α-Al(100) on tetragonal Zr₂Ni(110) was studied in r2SCAN+rVV10, where its work of separation equals 3.35 J/m², its shortest distance across equals 2.63 Å and its contact potential equals 0.854 eV.
Sn(100) on ZrO2-terminated BaZrO₃(001) was studied in r2SCAN+rVV10 (remark: this method failed a lab check: a work of adhesion's change between two substrates), where its work of separation equals 0.640 J/m², its work of adhesion (at most twice the metal's surface energy) equals 0.638 J/m² and its contact angle equals 85.7 degrees.
rhombohedral InSe(0001) on rhombohedral RbHoSe₂(112̄0), lattice match 2 was studied in r2SCAN+rVV10, where its work of separation equals 0.261 J/m², its shortest distance across equals 3.27 Å and its interface dipole equals 0.308 eV.
monoclinic CoGe(001) on fcc Cu(110), lattice match 3 was studied in r2SCAN+rVV10, where its work of separation equals 3.56 J/m², its shortest distance across equals 2.29 Å and its contact potential equals -0.423 eV.